Computed values

Within r2SCAN, monoclinic Ag1 Au2 Cu2 Pd2 (C2/m) is found to have an average volume per atom of 15.0 Å3/atom.
Within PET-MAD-S 1.6 (machine-learned potential), monoclinic Hf1 N4 Ti7 Zn4 (C2/m) (near configuration) is found to have a pairwise interaction energy ΔE_int (positive = repulsive) of -0.019 eV.
A substitutional phosphorus impurity at the oxygen site (P_O) (site 4 of 4) in monoclinic Ba1 Cl2 H2 O7 (C2/c) (site fraction 1/14) was studied in LAK, where its net spin magnetization integrated over the cell equals 1 Bohr magnetons and its largest atomic spin magnetic moment equals 0.387 Bohr magnetons.
A substitutional palladium impurity at the nickel site (Pd_Ni) in rhombohedral F1 H1 Ni1 O1 (R3m) (site fraction 1/7) was studied in PBEsol+DMFT, where its max. long-lived d moment (PM state) equals 1.904 Bohr magnetons and its largest instantaneous d-shell magnetic moment equals 1.929 Bohr magnetons.
tetragonal Au1 Ga1 Mg2 Se4 (I-42m) was studied in r2SCAN, where its effective mass of electrons equals 0.14 m0.
Within HSE06, a neutral O interstitial in Fe2ZrO5 (Cmcm) (48-atom cell, from the pure elements) (remark: doubtful: it includes the strain energy of another functional's geometry) is found to have a formation enthalpy of 1.05 eV.
Within v2-sregTM, tetragonal Al3 Cu1 Fe2 (P4/mmm) is found to have a net spin moment of 0.01 μ_B/atom.
Within optB88-vdW, a slab model of the (100) surface of Sb1 Sc5 Se5 (~12 Å thick, indexed on the ordered crystal's axes, outermost Sc replaced by Al) is found to have a vacuum work function of 5.61 eV.
Within PBEsol, Ba2CaScTi2O9 (P-3m1) is found to have an average DOS within approximately ±0.4 eV of the Fermi level of 0.488 states/eV per atom, a Hill-averaged shear modulus GH of 88.60 GPa, a Hill Young's modulus EH of 224.3 GPa, a second-order elastic constant C11 of 280.3 GPa, a second-order elastic constant C12 of 98.56 GPa and a second-order elastic constant C13 of 101.1 GPa.
A neutral interstitial hydrogen atom (H_i) in monoclinic K2 Se4 Sn1 Th1 (P2/m) (32-atom cell, chemical potentials of the pure elements) was studied in PBEsol, where its formation enthalpy equals 1.50 eV.
a (100)-oriented monoclinic Au6 In2 Pd1 surface (C2/m) (8.9 Å thick film) was studied in r2SCAN+SOC, where its vacuum work function equals 4.56 eV.
Within r2SCAN, the (100) surface of TaNb6 (I4/mmm) (6.5 Å film) (remark: doubtful: the cells may differ in a second way, such as a distortion that only some of them made, so their differences needn't come from the stated change) is found to have an average distance from each atom to its closest neighbor of 2.697 Å, a vertical distance between the film's topmost and bottommost nuclei of 5.423 Å and a shortest interatomic distance of 2.490 Å.
A neutral In interstitial in Sr8In2P (P-1) (33-atom cell) was studied in r2SCAN, where its largest host-atom relaxation distance equals 0.163 Å.
tetragonal Co2 Hf1 Ni2 Zn2 Zr1 (P-4m2) was studied in HSE06, where its computed energy gap equals 0.00 eV.
Within r2SCAN+D3(BJ)-ATM, a neutral interstitial hydrogen atom (H_i) in tetragonal Nb2 Te1 (P4/nmm) (supercell of 24 atoms) is found to have an average DOS within approximately ±0.4 eV of the Fermi level of 0.615 states/eV per atom.
C substituting for O (site 1 of 2) in ScAlO3 perovskite (Pnma) (8.33% C) was studied in r2SCAN (remark: doubtful: two programs disagree under PBEsol), where its largest atomic spin magnetic moment equals 1.063 Bohr magnetons.
Within HSE12s, a (110)-oriented tetragonal ordered Ta0.25Nb0.75Ru surface (P4/mmm) (10.7 Å thick film) is found to have an average DOS within approximately ±0.2 eV of the Fermi level of 0.711 states/eV per atom.
Within PBEsol, a substitutional silver impurity at the indium site (Ag_In) in orthorhombic In1 La1 Ni2 (Pmma) (site fraction 1/8) is found to have an average DOS within approximately ±0.4 eV of the Fermi level of 0.681 states/eV per atom.
cubic Au1 In1 Mg1 (F-43m) was studied in PBEsol (remark: without LO-TO splitting), where its ω_max(Γ) equals 208 1/cm.
A neutral Cu-on-S antisite in CaCu3S3 (R-3) (28-atom cell) was studied in r2SCAN, where its average DOS within approximately ±0.4 eV of the Fermi level equals 0.588 states/eV per atom.
A substitutional cadmium impurity at the magnesium site (Cd_Mg) in tetragonal Mg1 Ni4 P2 (P42/mnm) (site fraction 1/4) was studied in r2SCAN+SOC, where its substitutional energy equals 1.69 eV.
rhombohedral In3 Se2 (R-3m) was studied in PET-OMAD-S (machine-learned potential), where its formation enthalpy equals -0.37 eV per atom.
orthorhombic Au1 La2 Rh2 (Cmmm) was studied in r2SCAN, where its cell length a equals 3.981 Å, its b equals 14.97 Å, its unit cell dimension c equals 3.894 Å, its theoretical density equals 9.738 g/cm^3, its average distance from each atom to its closest neighbor equals 2.783 Å and its shortest interatomic distance equals 2.727 Å.
tetragonal Fe1 Ni5 Pd2 (I4/mmm) was studied in PBEsol, where its shear sound speed (polycrystalline) equals 3.066 km s⁻¹ and its θD from the mean sound velocity equals 450.7 K.
Within r2SCAN, a substitutional tantalum impurity at the scandium site (Ta_Sc) in trigonal Pd1 Sc1 Y1 (P31m) (site fraction 1/9) is found to have a cell length a of 7.050 Å, a unit cell dimension c of 4.757 Å, an average distance from the impurity site to the 12 nearest atoms of 3.136 Å and a ΔV_atom/V_atom of -1.038 %.
Within r2SCAN+rVV10, a substitutional selenium impurity at the carbon site (Se_C) (site 4 of 4) in 8H-SiC (12.5% Se-doped) (remark: doubtful) is found to have a net spin magnetization integrated over the cell of 0.246 Bohr magnetons and a largest atomic spin magnetic moment of 0.134 Bohr magnetons.
Within rev-vdW-DF2, Br substituting for N in MnN (Fm-3m) (1 in 16) (remark: not the ground state; doubtful: it includes the strain energy of another functional's geometry) is found to have a substitutional energy of 4.57 eV.
a (100)-oriented monoclinic Mn1 Sn2 Te4 surface (C2/m) (6.8 Å thick film) was studied in HSE12, where its computed energy gap equals 0.00 eV.
Within HSE06, a (010)-oriented orthorhombic Ga2 In1 Sb3 surface (Cmc21) (11.4 Å thick film) is found to have a computed energy gap of 0.82 eV.
Within r2SCAN, a substitutional cadmium impurity at the hafnium site (Cd_Hf) in rock-salt HfC (Fm-3m) (site fraction 1/16) is found to have an average DOS within approximately ±0.4 eV of the Fermi level of 0.203 states/eV per atom.
Within LDA, the (010) surface of InGaPAs (Pmm2) (18.3 Å film) (remark: doubtful: it includes the strain energy of another functional's geometry) is found to have a surface formation energy of 0.80 J/m^2.
The (100) surface of BaPt2As2 (I4/mmm) (8.9 Å film) was studied in r2SCAN (remark: doubtful), where its average DOS within approximately ±0.2 eV of the Fermi level equals 0.282 states/eV per atom.